Computed values

Calculations on Se on As's site next to a vacancy of Ga in zinc-blende GaAs (space group F-43m) (in its lowest form at each charge) with HSE06 (remark: the spin is unsure) yield a formation energy relative to the unstrained crystal at -1.5% hydrostatic volume strain, defect charge 0 of -79 meV, a formation energy relative to the unstrained crystal at +1.5% hydrostatic volume strain, defect charge 0 of 59 meV, a ΔEf at -2% biaxial strain in the (001) plane, lowest-energy defect orientation, q = 0 of -191 meV, a ΔEf at +2% biaxial strain in the (001) plane, lowest-energy defect orientation, q = 0 of 22 meV, a ΔE_form (-1% strain, uniaxial stress ∥ [110], q = 0, most stable orientation) of -63 meV and a ΔE_form (+1% strain, uniaxial stress ∥ [110], q = 0, most stable orientation) of -7 meV.